Simulation summary

crystal & space group & case & functional & remark & result \\
\hline
W-doped InGaZnO$_{4}$ (R3m, 11.1% of Zn sites substituted, 1.4×10²¹ cm⁻³) & - & non-SOC calculation, crystal with distinct Ga and Zn layers, ordered array of charge-neutral dopants, local symmetry C$_{s}$, undoped lattice constants from r2SCAN & HSE06 on r2SCAN geometries & not checked against measurements & E$_{F}$ − E$_{CBM}$ 1.943 eV \\
otherwise hydrogen-covered silicon (110) surface & - & reaction PH3(g) → PH2* + H* (dissociative adsorption; PH2 goes to the Si atom and H to the Ge atom) at two bonded surface atoms (bare Si and bare Ge), surface cell area 1.25 nm² & HSE06-D3(BJ)//r2SCAN+rVV10 with a CCSD(T) cluster correction & not checked against measurements & precursor-state adsorption energy before reaction (negative = bound) -1.08 eV; E(product) − E(separated reactants) -2.06 eV \\
indium gallium oxide (amorphous, 2 In per 1 Ga) & - & Ga atom (bonded to 4 O; 2.35 Å from the defect) at interstitial H (charge -1; as a hydroxyl; nearest metals Ga at 2.3 Å, In at 2.6 Å, Ga at 2.7 Å, In at 3.0 Å and Ga at 3.5 Å) & r2SCAN & not checked against measurements; a learned potential made the glass; it may ionize in a larger cell; metals trap two of the electrons, and in HSE06 such forms are almost never as stable as charge +1; includes a lasting rearrangement of the glass; without the cell's charged background, about 0.2 eV higher per unit of positive charge; with the core hole its sign may differ & Ga 1s binding energy shift in the initial-state approximation, relative to the Ga mean in the pristine film 0.53 eV; initial-state Ga 1s core-level shift (CLS) from the same atom's binding energy in the pristine structure 0.26 eV \\
gaseous RuF3 & - & name: ruthenium trifluoride & ωB97M-V without VV10//ωB97X-D3(BJ) & not checked against measurements & static isotropic electronic polarizability α$_{iso}$ 5.25 Å^3 \\
a-In–Ga–Zn–O with cation ratio In:Ga:Zn = 1:3:6 & - & Zn atom (bonded to 4 O; 3.31 Å from the defect) at an O vacancy holding one H (charge +1; as H on metal; the missing O was bonded to 2 Ga and 2 Zn; nearest metals Ga at 1.9 Å, Zn at 2.1 Å, Zn at 2.5 Å, Ga at 3.0 Å and Zn at 3.1 Å) & r2SCAN & such values missed their lab check; a learned potential made the glass & ⁶⁷Zn quadrupole coupling C_Q (eQV_zz/h) 24.9 MHz; asymmetry η$_{Q}$ of the quadrupole coupling tensor 0.65 \\
CuAl & C2/m & Ti on Al's site, the 2d Al site, cell with β = 125° & RPBE & not checked against measurements & relative formation energy of Ti (most stable site = 0) under extreme Cu-rich conditions, at which a native defect forms at no energy cost 0.30 eV; relative formation energy of Ti (most stable site = 0) under extreme Al-rich conditions, at which a native defect forms at no energy cost 0.83 eV; formation energy relative to the most stable Ti site, at the midpoint of the chemical potential range 0.43 eV \\
WC-type NbN & P$\bar{6}$m2, No. 187 & - & RPBE + Boltzmann transport with electron-phonon scattering & the same calculation in r2SCAN missed its lab check & a-axis phonon-limited resistivity at 295 K 34.5 μΩ·cm; c-axis phonon-limited resistivity at 295 K 48.2 μΩ·cm; phonon-limited ρ (295 K, from direction-averaged σ) 38.1 μΩ·cm; electron mean free path λ at 295 K, from the ρλ product and the phonon-limited resistivity 18.1 nm \\
an O vacancy with added NH near the interface of amorphous SiO2 on amorphous InGaZnO4 (model 2) & - & 3.2 Å into the amorphous InGaZnO4 from interface 1 & HISS & one site in one model; a nearby site is lower; a lower state of another sort isn't counted; a lower structure may be missing; the passivant doesn't stay bonded at the defect; not checked against measurements & energy of the passivating reaction with atom exchange against N$_{2}$ and H$_{2}$ molecules (negative when exothermic), Fermi level mid-gap in amorphous InGaZnO$_{4}$ -0.10 eV; passivation energy by reaction with NH$_{3}$ and release of H$_{2}$, negative if exothermic, Fermi level at midgap of amorphous InGaZnO$_{4}$ 1.13 eV \\
amorphous Ta2O5 with 4.7 OH per nm² & - & reaction HfCp2Cl2 → Hf(C5H5)2Cl* + Cl* (HfCp2Cl2 = dichlorobis(cyclopentadienyl)hafnium), 1.27 nm² cell & r2SCAN+rVV10 & not checked against measurements; one patch of a glass that a learned potential made; the slab has a lower form & reaction energy with the products still adsorbed, referenced to the separated reactants -1.37 eV \\
gas-phase reaction AlH2(iPr) → AlH + C3H8 & - & - & transition-state theory on r2SCAN-D4//PBE0-D3(BJ) & not checked against measurements & log10 k∞ (s⁻¹) at 200 °C -9.9; log10 k∞ (s⁻¹) at 300 °C -6.0; log10 k∞ (s⁻¹) at 400 °C -3.2 \\
gaseous SiEt2 & - & name: diethylsilicon & ωB97M-V without VV10//ωB97X-D3(BJ) & - & net dipole moment 1.30 D \\
the gas-phase ligand exchange TiI4 + SiH2Cl2 → TiClI3 + SiH2ClI & - & - & transition-state theory with Eckart tunneling on ωB97M-V//ωB97X-D3(BJ) & not checked against measurements & log₁₀ of the rate coefficient in cm³ molecule⁻¹ s⁻¹ at 100 °C in the high-pressure limit -29.5; log₁₀ of the rate coefficient in cm³ molecule⁻¹ s⁻¹ at 200 °C in the high-pressure limit -26.3; log₁₀ of the rate coefficient in cm³ molecule⁻¹ s⁻¹ at 300 °C in the high-pressure limit -24.2; log₁₀ of the rate coefficient in cm³ molecule⁻¹ s⁻¹ at 400 °C in the high-pressure limit -22.7 \\
gas-phase reaction Si(NH2)2(NMe2)2 → Si(NH2)(NMe2)2 + NH2 & - & - & a collision-limit estimate on PBE0-D3(BJ) & not checked against measurements & common logarithm of an upper bound on the high-pressure-limit rate constant in s⁻¹ at 200 °C -29.1; common logarithm of an upper bound on the high-pressure-limit rate constant in s⁻¹ at 300 °C -20.6; common logarithm of an upper bound on the high-pressure-limit rate constant in s⁻¹ at 400 °C -14.6 \\
V_OH defect (one H inside an O vacancy) in amorphous InGaZnO$_{4}$ & - & +1 charge state, H–In bond lengths 1.84 Å and 2.00 Å, shortest H···O distance 2.65 Å & r2SCAN & a learned potential made the glass; this method's wavenumbers just missed their lab check & highest harmonic wavenumber of H 1368 cm⁻¹; Q$_{B}$(H) -0.40 e \\
the reaction Ni(acac)2* → Ni(CH3C(O)CC(CH3)O)(acac)* + H* on Al/Ni-terminated NiAl(110) precovered with 21.9 Ni per nm² & - & 1.64 nm² cell, acac: acetylacetonate & harmonic transition-state theory on RPBE//rev-vdW-DF2 & the surface itself rearranges; may include the slab's own magnetism; the program warned about an electronic state; may be too fast, as any rise to the separated fragments isn't counted & log10 of the reactive sticking probability at 300 °C -18.1 \\
monoclinic ZrO$_{2}$ & - & cobalt atom occupying a zirconium lattice site (CoZr) & HSE06 & a further charge may be stable; this method missed its lab check & lowest stable charge state -2 e \\
α-SnO & - & niobium atom occupying a tin lattice site (NbSn) & r2SCAN+rVV10 & this charge state isn't settled & Bader charge on Nb for defect charge state q = +1 1.92 e \\
W(110) (clean surface) & - & ordered monolayer of the alkyne C20H38 (R-C≡CH → RCC* + ½ H2, R = octadecyl), coverage 4.04 molecules nm⁻², 2 per surface cell & rev-vdW-DF2 & this kind of calculation missed its lab check; such changes were mostly too negative & work function change upon coating -1.11 eV \\
TaN(100) (cubic, clean, distorted) & - & C atom (in CO; bonded to O, and to N of the surface) of reacted CO (turned into CNO (with N from the slab, on Ta)), surface concentration Γ = 0.65 nm⁻² & PBEsol ΔSCF on r2SCAN+rVV10 geometries & not checked against measurements; the thin slab distorts; the surface is metastable, as it has a lower form; includes a rearrangement of the slab; the slab is probably too thin, so it may be 0.4 eV off; other products may be lower & C 1s XPS chemical shift referenced to C bonded to O in the free CO molecule after addition of the adsorbate-free surface's work function -5.42 eV \\
N vacancy with added S near the interface of SiO2 on Si3N4 & - & at a depth of 1.1 Å in amorphous SiO$_{2}$ from interface 1 & r2SCAN & one site in one model; shallow levels aren't counted & q(E$_{F}$ = E$_{VBM}$), a-Si$_{3}$N$_{4}$ 1 e; equilibrium charge state at E$_{F}$ = E$_{C}$ in a-Si$_{3}$N$_{4}$ -1 e \\
gas-phase reaction ScCp2(SiMe3) → ScCp2 + SiMe3 & - & - & a collision-limit estimate on ωB97M-V//PBE0-D3(BJ) & not checked against measurements & common logarithm of an upper bound on the high-pressure-limit rate constant in s⁻¹ at 200 °C -4.7; common logarithm of an upper bound on the high-pressure-limit rate constant in s⁻¹ at 300 °C -0.5; common logarithm of an upper bound on the high-pressure-limit rate constant in s⁻¹ at 400 °C 2.5 \\
wet-etch step in which acid hydrolysis with H$_{3}$O⁺(aq) breaks the B-O bond of B(OH)$_{2}$-OSi(OH)$_{3}$ (model cluster for borosilicate glass) & - & 1 further explicit water, etchant at 1 mol/L, associative path & PBE0-D3(BJ)/SMD//B3LYP-D4 & this method missed its lab check; with so few waters the separated reactants lie too high, so the etchant seems too reactive & free energy of the pre-reaction complex with respect to the isolated reactants at 25 °C 13.4 kJ/mol; Gibbs energy of activation Δ‡G for TS1 measured from the isolated reactants (formation of the B-O bond, 25 °C) 56.3 kJ/mol; relative Gibbs energy of intermediate 1 (adduct, 25 °C, separated reactants = 0) 46.9 kJ/mol; Gibbs free energy of the second intermediate (adduct) relative to the separated reactants at 25 °C 72.6 kJ/mol; Gibbs free energy of TS3 (B-O bond cleavage and H transfer) relative to the separated reactants at 25 °C 72.7 kJ/mol; G(product complex) − G(separated reactants) at 25 °C 28.0 kJ/mol \\
m-HfO$_{2}$ & - & nitrogen–titanium complex (NO–TiHf), energetically preferred configuration in each charge state & r2SCAN & not checked against measurements & lowest eigenvalue of the elastic dipole tensor in charge state +3, with the Fermi level at the VBM (positive for lattice expansion) -7.2 eV; intermediate principal value of the elastic dipole tensor (positive = expansive) for charge state +3, Fermi level at the VBM 2.4 eV; largest principal elastic dipole component, q = +3, Fermi level referenced to and set at the VBM (positive sign for lattice dilation) 7.1 eV \\
the first transition state in the aqueous cleavage of the Si-Si bond of Si(SiH3)(SnH3)(OH)-SiH3 (a cluster model of SiGeSn) by HF2⁻ & - & 3 further explicit waters, etchant at 1 mol/L, associative path; at this point: Si-F forms & ωB97M-V/SMD//B3LYP-D4 & - & bond order (Wiberg) of the Si–Si linkage to the departing fragment 0.95; intrinsic atomic orbital (IAO) charge on the Si center 0.55 e; leaving Si atom charge (IAO) 0.36 e; forming-bond Si–F Wiberg index 0.14 \\
amorphous In-Zn oxide (In:Zn = 1:2) & - & H atom (neighbours Zn at 1.85 Å (which has 3 O), In at 1.89 Å (4 O), In at 2.21 Å (5 O); nearest O at 2.70 and 2.74 Å) at an O vacancy holding two H (charge +2; as one H on metal and a hydroxyl; the missing O was bonded to 2 In and 2 Zn; nearest metals Zn at 1.9 Å, In at 2.0 Å, In at 2.3 Å, Zn at 3.0 Å and Zn at 3.5 Å) & HSE06 on r2SCAN geometries & such values missed their lab check, which had only other elements; a learned potential made the glass & ²H quadrupole coupling constant C_Q 0.040 MHz; asymmetry η$_{Q}$ of the quadrupole coupling tensor 0.76 \\
the aqueous cleavage of the Ge-N bond of Ge(OH)3-NHGe(OH)3 (a cluster model of the oxidised surface of a nitride of Ge) by HF with H3O⁺ & - & 3 further explicit waters, etchant at 1 mol/L, its parts already together, associative path & ωB97M-V/SMD//B3LYP-D4 & this method missed its lab check & activation free energy at 25 °C (largest rise from the reactants or any earlier minimum) 33.2 kJ/mol; log₁₀(k$_{TST}$/s⁻¹) per bond (25 °C, [preassociated etchant] = 1 M) 7.0 \\
amorphous Ru$_{50}$Ta$_{50}$ with one added La atom & - & inserted into the largest voids, then relaxed, average over sites & r2SCAN & not checked against measurements; a learned potential made the glass; other atoms move most in some hops & formation energy of the saddle-point configuration of the lowest-barrier hop, with μ_La = E(bulk La) 3.70 eV \\
product complex of the gas-phase ligand exchange Al(N(CH3)2)3 + BH3 → AlH(N(CH3)2)2 + BH2N(CH3)2 & - & total electron spin 0 & ωB97M-V//ωB97X-D3(BJ) & not checked against measurements & H$_{rel}$ (298 K, separated reactants as zero) -246.9 kJ/mol \\
clean (110) surface of rutile-phase TiO$_{2}$ following HCl adsorption to a coverage of 5.2 molecules/nm² & - & surface unit cell of 1.15 nm² & r2SCAN+rVV10 & a rebuilt layer, which a real surface needn't reach; from a provisional projection; sensitive to the slab's thickness & average Cl–Ti ICOHP of added Cl bonded to 1 Ti -3.58 eV; mean chlorine–titanium bond order (ICOBI) for added chlorine bound to 1 Ti 0.70 \\
gas-phase reaction SiH2Cl2 → SiHCl + HCl & - & - & r2SCAN-D4//PBE0-D3(BJ) & - & molar enthalpy of reaction, Δ_rH_m, at 298 K 296.5 kJ/mol \\
gaseous Si(OMe)2(OtBu) & - & name: (tert-butoxo)dimethoxosilicon & ωB97X-D3(BJ) & - & ZPE 5.798 eV \\
gas-phase reaction Ir(Me-amd)(chd) + NH3 → Ir(NH2)(chd) + HMe-amd & - & Me-amd: N,N'-dimethylacetamidinato, chd: 1,3-cyclohexadiene & ωB97M(2)//PBE0-D3(BJ) & not checked against measurements; the saddle lies below the separated products; the reactants first form a complex; the barrier from the reactants' complex may be much higher & Δ‡H (one step, 298 K, from separated reactants) -8.3 kJ/mol \\